Compound	Symmetry	System	Theory	ΔE vs. the undeformed cell [meV atom⁻¹]	Mean in-plane stress (negative in compression) [GPa]
Ni$_{3}$Co$_{3}$Ru	#160	+1.5% biaxial strain in the (0001) plane	PET-OMat-S (machine-learned potential)	6.765	6.184
InLaCa$_{2}$S$_{4}$	#10	+2.4% biaxial strain in the (001) plane, other dimensions held	SCAN+rVV10	11.09	2.760